formula	symmetry	case	functional	result
hexagonal IMoP	P63mc	-	r2SCAN+rVV10	N(E) within ~0.4 eV of EF 0.377 states/eV per atom
rhombohedral Pb5S3Te2	R-3m	(11-20)-oriented surface, thickness t = 6.5 Å	GGA-PBEsol	surface energy per unit area 0.55 J m⁻²
tetragonal BeCdP4Sn2	I-4	(100)-oriented surface, thickness t = 14.2 Å	PBE+D3	conduction band minimum below the vacuum level 4.49 eV
tetragonal ThSiO4 (thorium orthosilicate)	I41/amd	(110)-oriented surface, thickness t = 10.1 Å	r²SCAN	conduction band minimum below the vacuum level 2.53 eV